{"formula": "Hf2Pd9Bi", "sg": "P4/mmm, no. 123", "case": "neutral point defect C_i, calculated in a cell of 24 atoms", "xc": "DFT-PBEsol", "N(E) within ~0.4 eV of EF [states/eV per atom]": 0.414}
{"formula": "(001)-oriented Ni4Al surface", "sg": "Imma, no. 74", "case": "5.9 Å slab", "xc": "DFT-HSE06", "remark": "doubtful: the cells may be in different spin or electronic states, so their differences needn't come from the stated change", "work function φ [eV]": 4.02}
{"formula": "(010)-oriented LuYO4 surface", "sg": "Cm, no. 8", "case": "7.3 Å slab", "xc": "DFT-HSE06", "calculated Eg [eV]": 3.87}
{"formula": "Zr2TiS6", "sg": "P-3m1, no. 164", "case": "neutral point defect V_Ti, calculated in a cell of 36 atoms", "xc": "rVV10", "remark": "doubtful: the moment doesn't fit the electron count, so bands are partly filled on this k-mesh", "M_tot per cell [Bohr magnetons]": 0.667, "maximum site-projected spin moment [Bohr magnetons]": 0.109}
{"formula": "2H-niobium(IV) selenide", "case": "point defect Ga_Nb, 1 of 8 replaced", "xc": "DFT-r2SCAN", "remark": "doubtful: it includes the strain energy of another functional's geometry", "substitutional energy [eV]": 2.37}
{"formula": "WRuNi2", "sg": "P4/mmm, no. 123", "xc": "HSEsol", "N(E) within ~0.4 eV of EF [states/eV per atom]": 0.497, "arithmetic mean of the Voigt and Reuss shear moduli [GPa]": 146.8, "isotropic Young's modulus in the Voigt–Reuss–Hill (VRH) scheme [GPa]": 381.2, "C11 [GPa]": 463.1, "C12 [GPa]": 286.9, "C13 [GPa]": 227.2}
{"formula": "Zr5Te6", "sg": "P-3m1, no. 164", "case": "point defect Nb_Zr (site 1 of 4), 1 of 15 replaced", "xc": "DFT-r2SCAN", "lattice constant a [angstrom]": 11.78, "lattice parameter c [angstrom]": 7.149, "average bond length at the dopant site (6 nearest neighbors) [angstrom]": 2.964, "per-atom volume change ΔV/V0 [%]": -0.692}
{"formula": "ScInGa2N4", "sg": "R-3m, no. 166", "case": "neutral point defect V_Sc, pure-element reservoirs, 32-atom supercell", "xc": "PET-OMat-S+D3(BJ) (machine-learned potential)", "defect formation enthalpy ΔHf [eV]": 8.42}
{"formula": "AuAg2", "sg": "Immm", "case": "(100) surface, 5.7 Å film", "xc": "DFT-HSE06", "remark": "doubtful", "N(E) within ~0.2 eV of EF [states/eV per atom]": 0.307}
{"formula": "Zn6S5Se", "sg": "C2", "case": "(100) surface, 5.7 Å film", "xc": "DFT-r2SCAN", "valence band maximum below the vacuum level [eV]": 6.10}
{"formula": "Li2InAlSe4", "sg": "I-42m, no. 121", "case": "neutral point defect Al_In, calculated in a cell of 40 atoms", "xc": "DFT-PBEsol", "calculated largest gap near EF [eV]": 1.580, "calculated E_LUMO − E_HOMO [eV]": 1.580}
{"formula": "stannite-type copper zinc tin selenide", "case": "point defect Hf_Cu, 1 of 8 replaced", "xc": "HSE03", "calculated E_LUMO − E_HOMO [eV]": 0.000}
{"formula": "beta-mercury tetraborate", "case": "point defect Ga_Hg, 1 of 4 replaced", "xc": "DFT-PBEsol", "M_tot per cell [Bohr magnetons]": 1}
{"formula": "ZrTiSe2Te2", "case": "point defect P_Te (site 4 of 4) in a sheet, 1 of 12 replaced", "xc": "DFT-PBEsol", "N(E) within ~0.4 eV of EF [states/eV per atom]": 0.332}
{"formula": "(001)-oriented MnPd10 surface", "sg": "C2/m, no. 12", "case": "11.8 Å slab", "xc": "r2SCAN+rVV10", "magnetic moment [μB/atom]": 0.70}
{"formula": "orthorhombic CuGeO3", "sg": "Pmma", "case": "Te substituting for Cu, 1 in 8", "xc": "HSE06+D3(BJ)", "remark": "not the ground state", "calculated E_LUMO − E_HOMO [eV]": 0.573, "M_tot per cell [Bohr magnetons]": 7, "maximum site-projected spin moment [Bohr magnetons]": 0.790}